Computed values

* pristine GaAs(001) c(4×4)β, neutral Sb atom on As's site, A = 1.28 nm² per surface cell: HSE06-D3(BJ)//r²SCAN+rVV10 (remark: r2SCAN+rVV10 missed its lab check) segregation energy from the eighth atomic layer to the top atomic layer (negative if favourable) -0.77 eV, segregation energy from the eighth atomic layer to the second atomic layer (a fourfold site next to two anions) (negative if favourable) -0.35 eV, segregation energy from the eighth atomic layer to the second atomic layer (a threefold site next to one anion) (negative if favourable) -0.47 eV, segregation energy from the eighth atomic layer to the fourth atomic layer (negative if favourable) -0.19 eV, segregation energy from the eighth atomic layer to the sixth atomic layer (negative if favourable) 0.04 eV